Calculated properties

## AlCu, (11-20) film, ~10 Å thick
PBE results
vacuum work function: 4.0 eV

## Mo3W in Immm, No. 71, (010) surface, film 8.9 angstroms in thickness
LDA results
vacuum work function: 4.9 eV

## AlMo3 in Immm, No. 71, (010) surface, film 4.4 angstroms in thickness
PW91 results
vacuum work function: 4.5 eV

## AlPdScZn in F-43m, No. 216, (110) surface, film 6.8 angstroms in thickness
LDA results
vacuum work function: 3.8 eV

## NbCd3 in Pm-3m, (111) surface, 7.3 Å film
BLYP results
vacuum work function: 3.4 eV

## Sr in Im-3m, (110) surface, 16.5 Å film
PW91 results
vacuum work function: 2.6 eV
lab value: Sr (Fm-3m): work function = 2.74 eV (approximate, photoelectric threshold)

## MoNTi in I4_1md, No. 109, (110) surface, film 7.4 angstroms in thickness
r²SCAN+D3(BJ) results
vacuum work function: 3.4 eV

## Si2TiZr in Pmc2_1, No. 26, (010) surface, film 10.3 angstroms in thickness
LDA results
vacuum work function: 4.0 eV